Formula  Symmetry  Case  Functional  a-axis lattice constant [angstrom]  b [angstrom]  Unit cell dimension c [angstrom]  ρ$_{calc}$ [g/cm3]  Average nearest-neighbor distance ⟨d$_{NN}$⟩ [angstrom]  Distance from indium to the closest atom in its first coordination shell [angstrom]
GaInAsSb  Pmm2  (100) plane strained biaxially by -2.4%  DFT-PBEsol  4.371  4.223  5.977  5.738  2.561  2.611